rev-vdW-DF2 predicts that the surface reaction WOCl$_{4}$_ad → WCl$_{4}$_ad + O_ad on Si-terminated WSi$_{2}$(112) (tetragonal phase) in the presence of 6.4 coadsorbed Cl per nm² (slab cell with a surface area of 1.24 nm²) (remark: the layer has a lower arrangement that the search missed; the saddle has no imaginary mode on a rigid slab; the surface itself rearranges; the layer rearranges into a higher form than its reference, and a lower one may exist; may include a further rebuilding of the surface; DFT didn't follow the whole path; the saddle is mainly another motion than the bond's breaking) has a W-O bond length in the transition state (breaking bond) of 1.91 angstrom, a total net Bader charge of the adsorbed species in the TS geometry of -1.10 e and a ZPVE correction to the forward barrier height of -0.02 eV.